First-principles data

HfPd₆Sn (space group P4/mmm), hydrogen interstitial | r²SCAN | binding energy of one added H atom -0.09 eV | volume that one added H atom takes up 2.4 Å³ | change of the cell's net moment with one H atom added 0.00 μB
Mg₁₇GaAl₁₁ (space group Cm), hydrogen interstitial | r²SCAN | binding energy of one added H atom -0.37 eV | volume that one added H atom takes up 2.4 Å³ | change of the cell's net moment with one H atom added 0.00 μB
Hg2SnSiP4 (space group I-4), interstitial H | r²SCAN (remark: may include the filling of a band) | binding energy of one added H atom -1.15 eV
Y₃TaN₄ (space group Cmmm), hydrogen interstitial | r²SCAN | binding energy of one added H atom -0.60 eV | volume that one added H atom takes up 4.5 Å³ | change of the cell's net moment with one H atom added 0.00 μB
Pd15Sb (space group P4/mmm), interstitial H | r²SCAN | binding energy of one added H atom 0.17 eV | volume that one added H atom takes up 3.8 Å³ | change of the cell's net moment with one H atom added -1.14 μB
La₃Ni₂Cu₃ (space group Cmcm), hydrogen interstitial | r²SCAN | binding energy of one added H atom 0.62 eV | volume that one added H atom takes up 0.6 Å³ | change of the cell's net moment with one H atom added 0.00 μB
D88 Zr₅Si₃, hydrogen interstitial | r²SCAN | binding energy of one added H atom 0.57 eV | volume that one added H atom takes up -0.9 Å³ | change of the cell's net moment with one H atom added 0.00 μB
Ti6CO2 (space group P-31m), interstitial H | PBEsol | binding energy of one added H atom 1.01 eV | volume that one added H atom takes up 0.3 Å³ | change of the cell's net moment with one H atom added 0.00 μB
Zr₄SiC₃ (space group P6₃/mmc), hydrogen interstitial | r²SCAN | binding energy of one added H atom -0.17 eV | volume that one added H atom takes up 1.4 Å³ | change of the cell's net moment with one H atom added 0.00 μB
ScNi₃As₂ (space group C2/m), hydrogen interstitial | r²SCAN | binding energy of one added H atom 0.15 eV | volume that one added H atom takes up 2.0 Å³ | change of the cell's net moment with one H atom added 0.00 μB
Pd12PbBi3 (space group Pmm2), interstitial H | r²SCAN | binding energy of one added H atom -0.14 eV | volume that one added H atom takes up 5.0 Å³ | change of the cell's net moment with one H atom added 0.00 μB
Sc₈C₄N (space group R3̄m), hydrogen interstitial | r²SCAN | binding energy of one added H atom 1.25 eV | volume that one added H atom takes up -2.3 Å³ | change of the cell's net moment with one H atom added -0.95 μB
DyCu₄Be (space group P6̄m2), hydrogen interstitial | r²SCAN (remark: 4f moments left out) | binding energy of one added H atom 0.20 eV | volume that one added H atom takes up 2.1 Å³ | change of the cell's net moment with one H atom added 0.00 μB
Ca₂GdO₃ (space group P3̄m1), hydrogen interstitial | r²SCAN | binding energy of one added H atom 0.07 eV | volume that one added H atom takes up 5.9 Å³ | change of the cell's net moment with one H atom added 0.24 μB
NiPtSi2 (space group P21/m), interstitial H | r²SCAN | binding energy of one added H atom -0.94 eV | volume that one added H atom takes up 4.3 Å³ | change of the cell's net moment with one H atom added 0.00 μB
ordered Mg₀.₂₅Hg₀.₇₅Te (space group P4̄3m), hydrogen interstitial | r2SCAN+rVV10 (remark: may include the filling of a band) | binding energy of one added H atom -1.45 eV